Simulation summary

baddeleyite (zirconia), Cr at the Zr position (Cr_Zr), charge 0, spin 1, about C1 symmetry, nucleus: Zr with 7 O at 2.06 to 2.28 Å, 3.27 Å from the atom with the most spin
functional: DD-PBE0 on HSE06 geometries
remark: not checked against measurements
⁹¹Zr quadrupole coupling constant CQ: -25.9 MHz